Q: What does HISS give for the (100) surface of Zr3Ir (I-42m) (13.3 Å film)?
A: The density of states N(E) averaged over approximately EF ± 0.2 eV is 0.852 states/eV per atom.

Q: What does r2SCAN meta-GGA give for the (11-20) surface of FeCo3Pd2 (P3m1) (6.5 Å film)?
A: The density of states N(E) averaged over approximately EF ± 0.2 eV is 0.717 states/eV per atom, the spin polarization near EF is -64.72 % and the largest single-site spin moment (m_max) is 3.231 μB.

Q: What does vdW-DF-cx give for the (100) surface of PdAu4Ag3 (I4/mmm) (4.0 Å film)?
A: The density of states N(E) averaged over approximately EF ± 0.2 eV is 0.244 states/eV per atom.

Q: What does DFT (PBEsol) give for a monoclinic niobium cobalt silicide Nb2CoSi2(1 0 0) slab (No. 12) (8.4 Å thick film)?
A: The density of states N(E) averaged over approximately EF ± 0.2 eV is 0.680 states/eV per atom.

Task: estimate the r2SCAN+rVV10 result for the (11-20) surface of theta-TaN (P-6m2) (7.3 Å film).
Answer: density of states N(E) averaged over approximately EF ± 0.2 eV 0.503 states/eV per atom

Task: estimate the AM05 result for tetragonal MoPt5Cu4 intermetallic (No. 123).
Answer: density of states N(E) averaged over approximately EF ± 0.2 eV 0.748 states/eV per atom

Q: What does DFT-LDA give for the (10-10) surface of Rh2Al3 (P-3m1) (10.8 Å film) (remark: doubtful)?
A: The density of states N(E) averaged over approximately EF ± 0.2 eV is 0.476 states/eV per atom.

Task: estimate the r2SCAN-L result for monoclinic zirconium nickel silicide Zr3Ni2Si4 (No. 12).
Answer: density of states N(E) averaged over approximately EF ± 0.2 eV 0.392 states/eV per atom

Task: estimate the DFT (PBEsol) result for hexagonal Ir3Ni intermetallic (No. 187).
Answer: density of states N(E) averaged over approximately EF ± 0.2 eV 1.375 states/eV per atom and average band velocity magnitude at EF 3.392 10⁵ m/s

Q: What does DFT (PBEsol) give for a tetragonal strontium palladium phosphide SrPd2P4(1 0 0) slab (No. 139) (6.9 Å thick film)?
A: The density of states N(E) averaged over approximately EF ± 0.2 eV is 0.184 states/eV per atom.

Q: What does DFT-LDA give for a tetragonal YRh2B2C(1 0 0) slab (No. 139) (3.7 Å thick film)?
A: The density of states N(E) averaged over approximately EF ± 0.2 eV is 0.431 states/eV per atom.

Q: What does HSEsol give for a monoclinic calcium lanthanum nitride Ca5LaN4(1 0 0) slab (No. 12) (22.7 Å thick film)?
A: The density of states N(E) averaged over approximately EF ± 0.2 eV is 0.197 states/eV per atom.

Task: estimate the r2SCAN+SOC result for the (0 0 1) face of monoclinic Au3CuIn intermetallic (No. 14) (8.3 Å thick film) (remark: doubtful).
Answer: density of states N(E) averaged over approximately EF ± 0.2 eV 0.354 states/eV per atom

Q: What does DFT-LDA give for the (1 1 0) face of tetragonal Ni3CuAl2 intermetallic (No. 123) (8.2 Å thick film)?
A: The density of states N(E) averaged over approximately EF ± 0.2 eV is 0.497 states/eV per atom.

Q: What does HISS give for the (10-10) face of trigonal Mg3RhAg2 intermetallic (No. 164) (11.8 Å thick film)?
A: The density of states N(E) averaged over approximately EF ± 0.2 eV is 0.295 states/eV per atom.

Q: What does DFT (PBEsol) give for a (001) thin film of yttrium sulfide YS (approx. thickness 11 Å, Lu instead of the outermost Y)?
A: The density of states N(E) averaged over approximately EF ± 0.2 eV is 0.529 states/eV per atom.

Q: What does HSEsol give for W4Rh5Zn (P4/mmm)?
A: The density of states N(E) averaged over approximately EF ± 0.2 eV is 0.381 states/eV per atom.

Task: estimate the r2SCAN meta-GGA result for a (110) thin film of MnAl4 intermetallic (thickness ≈ 9 Å, indexed as {210} in the underlying cubic cell).
Answer: density of states N(E) averaged over approximately EF ± 0.2 eV 0.513 states/eV per atom, spin polarization near EF 8.80 % and largest single-site spin moment (m_max) 2.907 μB

Q: What does HSE06 hybrid DFT give for the (11-20) surface of BaPtAl2 (R3m) (10.9 Å film) (remark: doubtful)?
A: The density of states N(E) averaged over approximately EF ± 0.2 eV is 0.365 states/eV per atom.

Task: estimate the r2SCAN meta-GGA result for the (11-20) surface of Sc2HfIr2 (P-3m1) (6.7 Å film).
Answer: density of states N(E) averaged over approximately EF ± 0.2 eV 0.857 states/eV per atom

Task: estimate the DFT-LDA result for the (1 0 1) face of tetragonal Sc3Ir2Zn intermetallic (No. 123) (6.1 Å thick film) (remark: doubtful).
Answer: density of states N(E) averaged over approximately EF ± 0.2 eV 1.062 states/eV per atom

Q: What does r2SCAN+D3(BJ)-ATM give for a rhombohedral vanadium thallium fluoride VTlF2(11-20) slab (No. 166) (9.8 Å thick film)?
A: The density of states N(E) averaged over approximately EF ± 0.2 eV is 0.175 states/eV per atom, the spin polarization near EF is 28.26 % and the largest single-site spin moment (m_max) is 2.430 μB.

Task: estimate the HSE06 hybrid DFT result for an orthorhombic scandium rhodium germanide Sc6Rh5Ge(0 0 1) slab (No. 71) (13.7 Å thick film).
Answer: density of states N(E) averaged over approximately EF ± 0.2 eV 0.409 states/eV per atom

Q: What does HSE06 hybrid DFT give for monoclinic Ba3Pd2Cu2 intermetallic (No. 12)?
A: The density of states N(E) averaged over approximately EF ± 0.2 eV is 0.339 states/eV per atom.